Computed values

Task: estimate the RPBE//rev-vdW-DF2 result for the conversion of adsorbed Ti(CH3)Cl3 and adsorbed AlCl3 into adsorbed Ti(CH3)Cl2 and adsorbed AlCl4 on Al-terminated Al3Ti(110) (remark: further bonds break past the saddle).
Answer: ΔE‡ from the separately adsorbed reactants 0.97 eV

Task: estimate the RPBE//rev-vdW-DF2 result for *CH3C(CH)O + *O → *CH3C(C)O + *OH on Pt(111) (remark: a lower path, on which other bonds change too, may exist).
Answer: ΔE‡ from the separately adsorbed reactants 1.42 eV

Task: estimate the RPBE//rev-vdW-DF2 result for the reaction Mo(N(CH3)2)3(NH2)* + H* → Mo(N(CH3)2)2(NH2)* + HN(CH3)2* on Mo/N-terminated β-Mo2N(001) (remark: the saddle is only one stage's, and another may be higher; DFT didn't follow the whole path).
Answer: ΔE‡ from the separately adsorbed reactants 1.64 eV

Q: What does r2SCAN+rVV10//rev-vdW-DF2 give for the reaction Rh(cod)(Cp)* + O* → Rh(cyclo[CCH2CH2CHCHCH2CH2CH])(Cp)* + OH* on Rh(100) (cod: 1,5-cyclooctadiene) (remark: the same calculation in rev-vdW-DF2 missed its lab check)?
A: The ΔE‡ from the separately adsorbed reactants is 1.62 eV.

Task: estimate the RPBE//rev-vdW-DF2 result for the reaction H2* + Cl* → HCl* + H* on Al-terminated D023-ZrAl3(110) (remark: DFT didn't follow the whole path).
Answer: ΔE‡ from the separately adsorbed reactants 1.59 eV

Q: What does rev-vdW-DF2 give for the Langmuir–Hinshelwood reaction between C6H6* and O* giving cyclo[CCHCHCHCHCH]* and OH* on Ir(100) (remark: this method missed its lab check)?
A: The ΔE‡ from the separately adsorbed reactants is 1.10 eV.

Q: What does r2SCAN+rVV10//rev-vdW-DF2 give for *CH3NC(CH3)O + *O → *CH3C(O)NCH2 + *OH on Co(0001) (remark: the same calculation in rev-vdW-DF2 missed its lab check)?
A: The ΔE‡ from the separately adsorbed reactants is 1.13 eV.

Task: estimate the optB88-vdW//rev-vdW-DF2 result for the reaction Ru(EtCp)2* + H* → Ru(EtCp)* + EtCpH* on Al/Ru-terminated RuAl(110) (EtCpH: 1-ethylcyclopentadiene) (remark: the same calculation in rev-vdW-DF2 missed its lab check; the path may rise further; only an estimate, as no saddle converged).
Answer: ΔE‡ from the separately adsorbed reactants 2.02 eV

Q: What does rev-vdW-DF2 give for the reaction Ru(tmm)(CO)3* + O* → Ru(tmm)(CO)2* + CO2* on Ru(10-15) precovered with 8.9 O per nm² (1.69 nm² cell, tmm: trimethylenemethane) (remark: this method missed its lab check on clean surfaces' barriers; the layer rearranges into a higher form than its reference, and a lower one may exist; an adsorbed state may be short-lived; the layer rearranges into a lower form than its reference; the layer has a lower arrangement that the search missed; the barrier may be far too high, as the path may not begin at the reactant's lowest pose; the search may have missed a lower arrangement of the layer; the barrier may be too low, as DFT didn't follow the whole path; DFT didn't follow the whole path)?
A: The ΔE‡ from the separately adsorbed reactants is 1.62 eV.

Q: What does r2SCAN+rVV10//rev-vdW-DF2 give for the reaction TiCp2* + H* → Ti(Cp)* + CpH* on Si-terminated C49-TiSi2(021) (axes a < c < b) (remark: the same calculation in rev-vdW-DF2 missed its lab check; the surface itself rearranges; the saddle is only one stage's, and another may be higher; DFT didn't follow the whole path)?
A: The ΔE‡ from the separately adsorbed reactants is 1.09 eV.

Q: What does r2SCAN+rVV10//rev-vdW-DF2 give for the reaction NH3* + F* → NH2* + HF* on Al/Cu-terminated η2-CuAl(001) (axes b < c < a) (remark: the same calculation in rev-vdW-DF2 missed its lab check; a lower minimum lies just before the saddle)?
A: The ΔE‡ from the separately adsorbed reactants is 1.89 eV.

Task: estimate the RPBE//rev-vdW-DF2 result for the reaction Cu(hfac)2* + H* → Cu(hfac)* + Hhfac* on Al-terminated θ-CuAl2(001) precovered with 10.9 H per nm² (1.83 nm² cell, Hhfac: hexafluoroacetylacetone (enol), hfac: hexafluoroacetylacetonate) (remark: the surface itself rearranges; the layer rearranges into a higher form than its reference, and a lower one may exist; it may split as it lands; only an estimate, as no saddle converged).
Answer: ΔE‡ from the separately adsorbed reactants 0.90 eV

Q: What does RPBE//rev-vdW-DF2 give for the reaction iPr-dad* + O* → CH3CH(CH3)NCHCHNC(CH3)CH3* + OH* on Ni(111) (iPr-dad: 1,4-diisopropyl-1,4-diazabutadiene)?
A: The ΔE‡ from the separately adsorbed reactants is 1.06 eV.

Q: What does rev-vdW-DF2 give for the reaction MoOCl4* + SiI3* → MoOCl3* + SiClI3* on Si-terminated hexagonal MoSi2(10-11) (remark: this method missed its lab check; the surface itself rearranges; an adsorbate has partly split; the path may rise further; only an estimate, as no saddle converged; further bonds break past the saddle)?
A: The ΔE‡ from the separately adsorbed reactants is 1.93 eV.

Task: estimate the rev-vdW-DF2 result for *BH3 + *Br → *BH2 + *HBr on W(110) (remark: this method missed its lab check; a lower path, on which other bonds change too, may exist).
Answer: ΔE‡ from the separately adsorbed reactants 2.72 eV

Task: estimate the rev-vdW-DF2 result for the surface reaction of adsorbed H2O with adsorbed Cl, giving adsorbed HCl and OH, on the mixed Ni/Si-terminated (010) face of NiSi with axes ordered b < a < c (remark: this method missed its lab check; the top lies below the separated reactants or products).
Answer: ΔE‡ from the separately adsorbed reactants 0.41 eV